NbWVS6, 2D sheet
functional: PBE
mean nearest-neighbour distance: 2.394 Å
vertical height h between the lowest and highest atoms: 3.165 Å
unit cell dimension a: 3.239 Å
b-axis lattice constant: 16.82 Å
⟨dNN⟩ (V site, 6-fold coordination): 2.374 Å